Computed values

| formula | space group | functional | wavenumber of the most intense infrared band [cm^-1] | intensity of the strongest IR band [km/mol] | total infrared absorption intensity [km/mol] | highest infrared-active longitudinal optical mode frequency [cm^-1] |
|---|---|---|---|---|---|---|
| ZnBaB2O5 | C2, monoclinic | r²SCAN | 1349 | 2294 | 6344 | 1472 |